First-principles data

[LDA on r2SCAN+rVV10 geometries] Y_Hf + V_O complex at the (010)-plane 180° domain wall in Pca2₁ orthorhombic Hf0.5Zr0.5O2, tetragonal pattern: kept, polar layers: in register, cation order: alternating planes along c, defect charge: +1, positions in nonpolar parent cell: (0, 0, 0) and (-0.25, -0.25, 0.25), O site coordination: 3, wall area per defect: 53 Å² (remark: not checked against measurements; uncorrected for its images' field, which can attract the wall): size of its energy difference between the two domains = 0.053 eV
[LDA on r2SCAN+rVV10 geometries] La in place of Hf paired with a vacancy of O at the 180° domain wall on (100) in polar orthorhombic (Pca21) HfO2, with the tetragonal pattern reversed and the polar layers in register, charge +1, defect at (0, 0, 0) and (-0.25, -0.25, -0.25) of the non-polar parent's cell, 3-fold O site, one defect per 51 Å² of wall (remark: not checked against measurements; the defect changes its form as the wall passes; uncorrected for its images' field, which can attract the wall): size of its energy difference between the two domains = 1.577 eV
[HSE06 on r2SCAN+rVV10 geometries] Y in place of Hf paired with a vacancy of O at the head-to-tail 90° domain wall on (011) in polar orthorhombic (Pca21) HfO2, a twin that exchanges b and c, by the operation (a,c,b), charge +1, defect at (0, 0, 0) and (0.25, -0.25, -0.25) of the non-polar parent's cell, 3-fold O site, one defect per 74 Å² of wall (remark: not checked against measurements; the periodic cell distorts the wall's potential step; uncorrected for its images' field, which can attract the wall): size of its energy difference between the two domains = 0.002 eV
[PBEsol on r2SCAN+rVV10 geometries] Zr substituting for Hf at the 180° domain wall on (100) in ferroelectric orthorhombic (Pca2_1) HfO2, tetragonal order parameter of equal sign on both sides, polar layers in registry, charge q = 0, defect at (0.5, 0, 0.5) referred to the nonpolar parent cell, 51 Å² of wall per defect (remark: not checked against measurements): size of its energy difference between the two domains = 0.000 eV